First-principles data

[RPBE//rev-vdW-DF2] Si2H6* decomposition to SiH3SiH2* and H* on the (0001) face of ruthenium carrying 2.5 acetylacetonate groups per square nanometer, 1.59 nm² cell, acac: acetylacetonate (remark: an adsorbate has partly split; an adsorbed state may be short-lived; it may split as it lands; the top lies below the separated reactants or products): activation barrier from the adsorbed reactant = -0.13 eV